Simulation summary

- Bi2GaSbTe6, substitutional P on the Te site (P_Te) (site 5 of 6) in a sheet, substituted fraction x = 1/12: DFT (PBEsol) (remark: doubtful: the cells may differ in a second way, such as a distortion that only some of them made, so their differences needn't come from the stated change) computed max. energy gap near EF 0.436 eV
- K2CdSnS4 in I-42m, (001) surface, 6.7 Å film: hybrid DFT (HSE06) specific surface energy 0.7 J m⁻²
- TiPtCuAl in F-43m, neutral Ti-on-Pt antisite, 32-atom cell: DFT (r2SCAN) average DOS within approximately ±0.4 eV of the Fermi level 0.622 states/eV per atom
- monoclinic BiIrP in #14: DFT (PBEsol) volume 20 Å³ per atom